DFT results

crystal, space group, case, theory, remark, result
ZrTi2Nb2N5, #107, -, HSE06, -, electronic DOS in a window of about ±0.2 eV centered on the Fermi energy 0.331 states/eV per atom
Ag4In5, C2/m, -, HISS, -, electronic DOS in a window of about ±0.2 eV centered on the Fermi energy 0.260 states/eV per atom
rock-salt PuBi(110) slab, -, 6.7 Å thick film, r2SCAN, not the ground state; doubtful: the cell isn't fully relaxed, electronic DOS in a window of about ±0.2 eV centered on the Fermi energy 1.404 states/eV per atom; spin polarization near the Fermi level 84.55 %; highest spin magnetic moment among all atomic sites 5.234 μ_B
Sc3GeS2(001) slab, #71, 22.3 Å thick film, r2SCAN, -, electronic DOS in a window of about ±0.2 eV centered on the Fermi energy 0.331 states/eV per atom
Mn3Fe2Co2, #166, -, PBEsol, -, electronic DOS in a window of about ±0.2 eV centered on the Fermi energy 1.564 states/eV per atom
GaAlAs2(100) slab, #44, 7.4 Å thick film, PBEsol, doubtful, electronic DOS in a window of about ±0.2 eV centered on the Fermi energy 0.281 states/eV per atom
Hf2Pt3(001) slab, #139, 7.3 Å thick film, N12, doubtful, electronic DOS in a window of about ±0.2 eV centered on the Fermi energy 0.848 states/eV per atom
V3Ru2Fe2, -, "slab model of the (0001) surface, with a thickness of about 12 Å, orientation given in the ordered crystal's own axes", r2SCAN, doubtful, electronic DOS in a window of about ±0.2 eV centered on the Fermi energy 0.601 states/eV per atom; spin polarization near the Fermi level -0.66 %; highest spin magnetic moment among all atomic sites 2.837 μ_B